Calculated properties

With HSE06+D3(BJ), we obtain for a tin atom occupying a platinum lattice site in Pt1 Te1 (R-3m, #166) (12.5% Sn doping) a mean density of states in a window of roughly ±0.4 eV centred on EF of 0.382 states/eV per atom.
With LDA, we obtain for As4 Hf1 Ni4 Ti1 Zr1 (Pm, #6) (remark: doubtful: the average over energy may be far from the value at the Fermi level itself, and can even change the other way) a mean density of states in a window of roughly ±0.4 eV centred on EF of 0.420 states/eV per atom.
With rev-vdW-DF2, we obtain for Ge substituting for Ga in Mo2Ga2C (P63/mmc) (1 in 16) a mean density of states in a window of roughly ±0.4 eV centred on EF of 0.430 states/eV per atom.
Calculations on a neutral La vacancy (14-fold site) in La9Co2Sn3 (P-3m1) (28-atom cell) with SG4 yield a mean density of states in a window of roughly ±0.4 eV centred on EF of 0.918 states/eV per atom.
Calculations on Mg1 Sn2 Y1 (P4/mmm, #123) with optB86b-vdW yield a mean density of states in a window of roughly ±0.4 eV centred on EF of 0.500 states/eV per atom.
With PBEsol, we obtain for a neutral boron interstitial in Au8 Ba1 Ni4 (I4/mmm, #139) (periodic cell with 26 atoms) (remark: doubtful: it relaxed to a cell whose proportions differ from the given one's by over 8%) a mean density of states in a window of roughly ±0.4 eV centred on EF of 0.699 states/eV per atom.
Calculations on ZrMo2N3 (P63/mcm) with r2SCAN yield a mean density of states in a window of roughly ±0.4 eV centred on EF of 0.454 states/eV per atom.
Calculations on ScTiCu4In2 (P4/mmm) with MS-B86bl yield a mean density of states in a window of roughly ±0.4 eV centred on EF of 0.335 states/eV per atom.